compound & symmetry & case & method & result \\
\hline
Bi2Ti2O7 & P21 & - & r²SCANh & net magnetization 0.00 Bohr magnetons per atom \\
ordered KAs0.5P0.5 & #19 & - & DFT-HSE06 & theoretical Eg 1.54 eV \\
WIrGa & #216 & (331)-oriented surface & DFT-r2SCAN & surface energy 2.46 J m⁻² \\
LaMg2Sb2 & #164 & - & r²SCAN+rVV10 & net magnetization 0.00 Bohr magnetons per atom \\